First-principles data

## PdCu3N (Pm-3m), Pb substituting for Pd, 1 in 8
LDA results
remark: doubtful: it includes the strain energy of another functional's geometry
ΔE_sub: 2.06 eV

## triclinic SrLaGa2 (P-1, triclinic), cadmium at the gallium position (8-fold site), 1 in 16
AM05 results
remark: doubtful: it includes the strain energy of another functional's geometry
ΔE_sub: 0.71 eV

## Ti3Se2 (I4/mmm), P substituting for Se, 1 in 10
PET-OMat-S (machine-learned potential) results
remark: doubtful: it includes the strain energy of another functional's geometry
ΔE_sub: 0.58 eV

## CdHg6Te7 (Cm), Se substituting for Te (site 6 of 7), 1 in 21
r2SCAN-L results
remark: doubtful: it includes the strain energy of another functional's geometry
ΔE_sub: -0.06 eV

## Ti3C2Si (P63/mmc), Mo substituting for Si, 1 in 8
PET-MAD-S 1.6 (machine-learned potential) results
ΔE_sub: 2.04 eV

## monoclinic Y2Ir3Si5 (C2/c, monoclinic), lead at the silicon position (site 1 of 3), 1 in 20
GGA-PBEsol results
remark: doubtful: two programs disagree under PBEsol
ΔE_sub: 2.91 eV

## YZnSn (P63/mmc), Lu substituting for Y (next to 6 Zn), 1 in 12
r2SCAN+D3(BJ)-ATM+SOC results
remark: doubtful: it includes the strain energy of another functional's geometry
ΔE_sub: 0.39 eV

## LiNbO3-type MgTiO3 (R3c), Sr substituting for Ti, 1 in 8
PET-OMat-S+D3(BJ) (machine-learned potential) results
ΔE_sub: 6.63 eV

## high-pressure delta-vanadium(V) oxide, bismuth at the vanadium position, 1 in 8
r2SCAN+SOC results
ΔE_sub: 6.70 eV

## cubic TiRh3 (Pm-3m, cubic), indium at the titanium position, 1 in 8
GGA-PBEsol results
ΔE_sub: 2.07 eV

## triclinic Ba2SnTe3 (P-1, triclinic), phosphorus at the tellurium position (5-fold site), 1 in 18
r²SCAN results
remark: doubtful: the cells may differ in a second way, such as a distortion that only some of them made, so their differences needn't come from the stated change
ΔE_sub: 1.95 eV

## tetragonal MnNi5P (P4/mmm, tetragonal), copper at the nickel position (11-fold site), 1 in 20
HSE results
remark: doubtful
ΔE_sub: 0.54 eV

## LiUO3 (R3c), Na substituting for Li, 1 in 8
MACE-MPA-0 (machine-learned potential) results
ΔE_sub: 0.59 eV

## zircon-type scandium vanadate (I41/amd, tetragonal), iridium at the scandium position, 1 in 6
optB88-vdW results
remark: doubtful: it includes the strain energy of another functional's geometry
ΔE_sub: 9.68 eV

## ZnAs2 (P21/c), Au substituting for Zn (site 1 of 2), 1 in 16
LDA results
remark: doubtful: it includes the strain energy of another functional's geometry
ΔE_sub: 0.84 eV

## rhombohedral LaRh6Se8 (R-3, rhombohedral), nitrogen at the selenium position (3-fold site), 1 in 16
optB88-vdW results
remark: doubtful: it includes the strain energy of another functional's geometry
ΔE_sub: 1.14 eV

## monoclinic Cs2GeSb2 (C2/c, monoclinic), lead at the germanium position, 1 in 6
GGA-PBEsol results
ΔE_sub: 0.39 eV

## hexagonal WSSe (P-6m2, hexagonal), niobium at the tungsten position (next to 6 S), 1 in 8
rev-vdW-DF2 results
ΔE_sub: -1.06 eV

## orthorhombic SrLaAuSTe2 (Cmcm, orthorhombic), sodium at the strontium position, 1 in 6
mBEEF results
remark: doubtful: it includes the strain energy of another functional's geometry
ΔE_sub: 2.27 eV

## tetragonal Mg3Au12In (P4/mmm, tetragonal), cadmium at the gold position (site 4 of 5), 1 in 24
GGA-PBEsol results
ΔE_sub: 0.16 eV

## orthorhombic La4Pt3Cu (Pmm2, orthorhombic), palladium at the platinum position (site 3 of 3), 1 in 12
GGA-PBEsol results
ΔE_sub: 0.70 eV

## monoclinic tungsten(VI) oxide (P21/c, monoclinic), germanium at the tungsten position (site 2 of 2), 1 in 8
HSE results
remark: doubtful
ΔE_sub: 6.81 eV

## hexagonal La2Zn6Ge3 (P-62m, hexagonal), gallium at the zinc position (7-fold site), 1 in 18
r2SCAN+SOC results
remark: doubtful: it includes the strain energy of another functional's geometry
ΔE_sub: 0.46 eV

## YRuGa3 (Pm-3m), In substituting for Ga (10-fold site), 1 in 18
OFR2 results
remark: doubtful: it includes the strain energy of another functional's geometry
ΔE_sub: 0.60 eV